First-principles data

crystal  space group  method  remark  formation energy from the elements [eV/atom]
tetragonal Pd₁₈Re₂MgLi₃  I4mm, No. 107  r2SCAN+rVV10  doubtful: it includes the strain energy of another functional's geometry  -0.13
trigonal Zn₃Mg₃Se₄Te₂  P3m1, No. 156  AM05  -  -0.78